First-principles data

| Formula | Symmetry | Theory | Mean atomic volume [A^3/atom] |
|---|---|---|---|
| AlV(OH)$_6$ | No. 1 | r²SCAN+U+rVV10 | 7.0 |